{"formula": "amorphous Ta2O5 with 4.7 OH groups/nm²", "case": "O atom (in C7H12HfNO; bonded to H and Hf, and to Ta of the surface) of the adsorbed product of the step O-Hf(C5H5)(NMe2)2* + H2O → O-Hf(C5H5)(NMe2)(OH)* + HNMe2 (earlier: HfCp(NMe2)3 binds at O-H and loses NMe2 as HNMe2), coverage 0.79 per nm²", "xc": "r2SCAN ΔSCF on r2SCAN+rVV10 geometries", "remark": "not checked against measurements; one small patch, and a learned potential made the glass; the surface is metastable, as it has a lower form; the product may have lower forms", "shift in O 1s core ionisation energy relative to oxygen attached to 2 H in H2O gas [eV]": -3.14, "initial-state contribution to the O 1s core-level shift relative to O bonded to 2 H in gas-phase H2O [eV]": 0.42, "final-state contribution to the O 1s core-level shift relative to O bonded to 2 H in gas-phase H2O [eV]": -3.56}
{"formula": "niobium trialuminide", "sg": "I4/mmm, No. 139", "case": "diffusion of interstitial nitrogen, in the fastest direction, within the (001) plane, under 1 bar of N2, as if the solution stayed dilute and no compound formed", "xc": "PBEsol + harmonic transition-state theory on rescaled r2SCAN geometries and vibrations", "remark": "not checked against measurements", "log10 P (permeability in atoms/m/s, T = 100 °C)": -6.3, "log10 P (permeability in atoms/m/s, T = 400 °C)": 4.6, "log10 P (permeability in atoms/m/s, T = 800 °C)": 9.8}
{"formula": "Cl on O's site in amorphous In-Zn oxide (In:Zn = 5:1)", "case": "at an O site originally bonded to In at 2.04 Å, In at 2.11 Å, In at 2.15 Å", "xc": "DFT-HSE06", "remark": "a learned potential made the glass; not checked against measurements; one site in one model", "Fermi level, counted upwards from the conduction band minimum, at which the ion takes two electrons and parts into a neutral O vacancy and a distant ion (charge +1) [eV]": 0.90}
{"formula": "indium gallium oxide (amorphous, 2 In per 1 Ga)", "case": "O atom (bonded to 1 In and 2 Ga; 3.28 Å from the defect) at interstitial H (charge -1; as H on metal; nearest metals In at 1.9 Å, In at 2.3 Å, Ga at 3.0 Å, Ga at 3.1 Å and In at 3.2 Å)", "xc": "LAK on r2SCAN geometries", "remark": "such values missed their lab check; a learned potential made the glass; usually not the lowest form at this charge", "¹⁷O NMR quadrupolar coupling parameter C_Q [MHz]": 5.63}
{"formula": "the reaction cyclo[CH(SiH2)CHCHCHCH]* → (Cp)* + SiH2* on Si-terminated Mo5Si3(110)", "xc": "rev-vdW-DF2", "remark": "this method missed its lab check", "barrier height from the adsorbed reactant to the transition state [eV]": 0.99}
{"formula": "NbF5(pyridine) → NbF4(pyridine) + F• (gas phase)", "case": "py: pyridine", "xc": "PBE0-D3(BJ)//ωB97X-D3(BJ)", "remark": "not checked against measurements", "bond dissociation energy D_0 [eV]": 5.24}
{"formula": "gaseous Mo(dmae)", "case": "name: (2-dimethylaminoethoxo)molybdenum", "xc": "G0W0@ωB97X-D3(BJ)//ωB97X-D3(BJ)", "remark": "not checked against measurements", "electron binding energy of occupied level 25, numbered downward from the highest with degenerate levels taken together [eV]": 29.7}
{"formula": "cubic scandia", "sg": "Ia-3, No. 206", "case": "Mg_Sc–F_O complex, in its lowest form at each charge", "xc": "DFT-r2SCAN", "remark": "the pair may not be bound; not checked against measurements", "lowest principal value of the elastic dipole tensor for q = -2, E_F = E_VBM (positive = expansive) [eV]": 2.5, "intermediate principal value of the force dipole tensor (elastic dipole, positive for dilation of the crystal) in the -2 charge state, E_F at the valence band top [eV]": 5.9, "largest principal elastic dipole component, q = -2, Fermi level referenced to and set at the VBM (positive sign for lattice dilation) [eV]": 6.1}
{"formula": "α-quartz SiO2(10-10) with 7.6 vicinal silanols per nm², after adsorbing 1.5 HF per nm²", "case": "1.31 nm² cell", "xc": "r2SCAN+rVV10", "number of broken back bonds per cell": 0}
{"formula": "surface reaction IrCl(CO)3* + H* → Ir(CO)3* + HCl* on an Al/Ir-terminated IrAl(110) slab precovered with 7.8 H adatoms per nm²", "case": "1.02 nm² cell", "xc": "harmonic transition-state theory on rev-vdW-DF2", "remark": "this method missed its lab check on clean surfaces' barriers; a bond is so stretched that an adsorbate may be little more than its pieces; an adsorbed state may be short-lived; the layer rearranges into a higher form than its reference, and a lower one may exist; may be too fast, as any rise to the separated fragments isn't counted", "log10 of the forward reaction rate per site in s⁻¹ at unit coverages and 200 °C": -0.7, "log10 of the forward reaction rate per site in s⁻¹ at unit coverages and 300 °C": 1.6, "log10 of the forward reaction rate per site in s⁻¹ at unit coverages and 400 °C": 3.3}
{"formula": "gas-phase protolysis Pt(CH3)2CpF + HF → Pt(CH3)CpF2 + CH4", "xc": "PW6B95-D3(BJ)//ωB97X-D3(BJ)", "remark": "the same calculation in ωB97M-V missed its lab check on activation energies; part of the path wasn't followed, so the barrier may be higher", "activation enthalpy ΔH‡ at 298 K for the singlet pathway from isolated reactants [kJ mol⁻¹]": 153.1}
{"formula": "layered hexagonal (held flat) GaN with Mg on 25% of the cation sites and Mo on 8.33% of the cation sites", "case": "stress-free, one quasi-random Ga32Mg12Mo4N48 cell", "xc": "DFT-PBEsol", "remark": "the same calculation in HSE06 missed its lab check; an electronic state is unsure; a structure has almost no gap, so the k-mesh may be too coarse", "calculated energy gap (counting any defect levels) [eV]": 0.04}
{"formula": "diamond(100)-(2×1) with F on both atoms of every dimer, one each", "case": "etch step (*C)2(*CF)CF + F(g) → (*C)(*CF)CF2 + *C• (F• breaking the C-C back bond), 1.01 nm² cell", "xc": "HSE06-D3(BJ)//r2SCAN+rVV10 with a ωB97M-V cluster correction", "remark": "r2SCAN+rVV10 missed its lab check on barriers; semilocal DFT tends to lower or remove radicals' barriers", "forward activation barrier starting from the adsorbed reactant [eV]": 3.26, "energy of the TS referenced to the separated reactants [eV]": 3.24, "reverse reaction barrier [eV]": 1.22}
{"formula": "splitting of surface-bound NiCl2 into surface-bound NiCl and Cl on the Ni/Si-terminated (111) face of NiSi already carrying 3.5 N(CH3)2 adsorbates per square nanometer", "case": "1.16 nm² cell", "xc": "harmonic transition-state theory on RPBE//rev-vdW-DF2", "remark": "the layer rearranges into a higher form than its reference, and a lower one may exist; it may split as it lands", "200 °C forward rate constant, log10(k/s⁻¹)": 8.7, "300 °C forward rate constant, log10(k/s⁻¹)": 9.4, "400 °C forward rate constant, log10(k/s⁻¹)": 9.8}
{"formula": "zirconium orthosilicate", "sg": "I4_1/amd, No. 141", "case": "P_Si–P_Si complex, charge 0", "xc": "DFT-r2SCAN", "remark": "such values missed their lab check, which had only other elements", "initial-state ΔBE(Zr 3d) vs. defect-free crystal (single atom at r = 2.6 Å from defect center) [eV]": 0.20, "initial-state ΔBE(Zr 3d) vs. defect-free crystal (single atom at r = 3.3 Å from defect center) [eV]": -0.66, "initial-state ΔBE(Zr 3d) vs. defect-free crystal (single atom at r = 3.6 Å from defect center) [eV]": -0.46}
{"formula": "wurtzite aluminum nitride", "sg": "P6_3mc, No. 186", "case": "Si_Al–B_Al complex, charge 0, C1 symmetry, atom: the defect's B, with 3 N as neighbours", "xc": "DFT-r2SCAN", "on-site IFC along the stiffest principal axis (rest of the lattice fixed) [eV/Å²]": 20.4, "on-site force constant along the intermediate principal axis (all other atoms fixed) [eV/Å²]": 20.2, "minimum principal value of the onsite force-constant tensor Φ_ii (all other atoms clamped) [eV/Å²]": 13.0}